According to RPBE, diffusion of the pair of substitutional S and a vacancy on Si sites along the coincidence interface of tetragonal WSi2(110) with Ta-terminated WC-type TaN(0001) (matched at 4:9 surface cells, rotated by 0.2°, TaN strained by 3.1% and 2.3%) (remark: the same calculation in r2SCAN missed its lab check; an idealized interface) has a segregation energy from the same defect in bulk WSi2 (negative if bound) of -1.93 eV.